formula & system & method & remark & result \\
\hline
otherwise clean GaAs(110) & reaction H* + H* → H2(g) (recombinative desorption) at two bonded surface atoms (Ga-H and P-H), 1.35 nm² cell & rev-vdW-DF2//r2SCAN+rVV10 & r2SCAN+rVV10 missed its lab check on barriers; a higher saddle may lie on the way & energy barrier 1.63 eV; reverse barrier from the adsorbed products 1.33 eV \\
hydroxylated α-cristobalite SiO₂(101) with 4.9 single silanols per nm² & reaction O-Fe(C5H5)* + O3 → O-Fe(C5H5O3)* (oxidant's insertion; following O-H* + FeCp2 → O-Fe(C5H5)* + CpH; the grafted Fe is bonded to one O and one OH of the surface), periodic surface cell, 1.63 nm² & r2SCAN+rVV10 & not checked against measurements; a barrierless path may exist; one determinant describes ozone poorly & activation energy from an intermediate 0.29 eV; relative energy of the transition state (zero = separated reactants) -0.65 eV; reverse reaction barrier 0.73 eV \\
MgCl₂(101̄4) facet & ligand transfer Cl* + SiI(CH3)3 → I* + SiCl(CH3)3, which hands I to a top Mg atom (originally bonded to 5 Cl), 1.56 nm^2 surface supercell & rev-vdW-DF2//r2SCAN+rVV10 & r2SCAN+rVV10 missed its lab check on barriers & intrinsic barrier from the adsorbed state 1.13 eV; apparent activation barrier relative to the separated reactants 0.56 eV; reverse barrier from the adsorbed products 0.52 eV \\
bare monoclinic HfO2(001) & etch step Br2(g) → Br (on 1 Hf and 1 O) + Br (on 2 Hf), with the surface's Hf-O formed, and Hf-O parted (Br2 breaking its Br-Br bond), 1.06 nm² cell & HSE06-D3(BJ)//r2SCAN+rVV10 & not checked against measurements; a higher saddle may lie on the way; the saddle covers only a later part of the step; the surface is metastable, as it has a lower form & intrinsic barrier from the adsorbed state 0.37 eV; apparent activation barrier relative to the separated reactants -1.24 eV \\
bare bixbyite Y2O3(111) & etch step *Y + *OH + HCl(g) → *Y-Cl + H2O(g) (HCl turning OH into H2O; once the site has reacted with 1 HCl), 1.94 nm² cell & r2SCAN+rVV10 & not checked against measurements & ΔE‡ relative to the adsorbed reactants 0.47 eV; transition state energy E_TS referenced to the free reactants 0.12 eV; reverse barrier from the adsorbed products 1.16 eV; ΔE_overall (maximum of later-state minus earlier-state energy, incl. desorption) 0.64 eV \\
otherwise clean AlN(10-10) & reaction H* + H* → H2(g) (recombinative desorption) at two top atoms that face each other across a trough (Al-H and N-H), 1.23 nm² cell & HSE06-D3(BJ)//r2SCAN+rVV10 & r2SCAN+rVV10 missed its lab check on barriers & energy barrier 1.18 eV; reverse barrier from the adsorbed products 0.03 eV; ΔE‡_overall, largest rise from any state to a subsequent one, desorption step included 1.47 eV \\
4H-SiC(0001̄) with a monolayer of H (one on each outermost C atom) & etch step (*Si)3CH + CF3(g) → (*Si)3C• + CHF3(g) (CF3• taking H), supercell cross-section 0.98 nm² & rev-vdW-DF2//r2SCAN+rVV10 & r2SCAN+rVV10 missed its lab check on barriers; on the hexagonally stacked one of this polytype's two terraces; semilocal DFT tends to lower or remove radicals' barriers & ΔE‡ relative to the adsorbed reactants 0.04 eV; transition state energy E_TS referenced to the free reactants -0.14 eV; reverse barrier from the adsorbed products 0.44 eV; ΔE_overall (maximum of later-state minus earlier-state energy, incl. desorption) 0.31 eV \\
otherwise clean Si(001)-2×1 with rebonded SB steps & reaction GeH3* → GeH2* + H* (decomposition of an adsorbed fragment; the group's H moves to a surface Si atom that is two bonds from its site, and its Ge atom bonds to a surface Si atom that is bonded to its site) at two neighbouring rebonded atoms at a step's foot (Si-GeH3 and Si-H), 4.73 nm² cell & HSE06-D3(BJ)//r2SCAN+rVV10 & r2SCAN+rVV10 missed its lab check on barriers; a bare dimer is flat rather than buckled in some state; a spin crossing wasn't calculated; its electronic state is in doubt; the steps were kept buckled, though a level form with spins is lower in some methods & energy barrier 0.66 eV; reverse reaction barrier 1.48 eV \\